Calculations on Ga2Se3TeTl2 [R3m, rhombohedral] (+1.6% (0001) biaxial strain) with r²SCAN+D3(BJ) (remark: without LO-TO splitting) yield a highest Γ-point phonon frequency of 279 1/cm.

With Stillinger-Weber (force field), we obtain for Cd4SSe2Te [R3m] (+2% biaxial strain in the (10-10) plane) (remark: without LO-TO splitting) a highest Γ-point phonon frequency of 346 1/cm.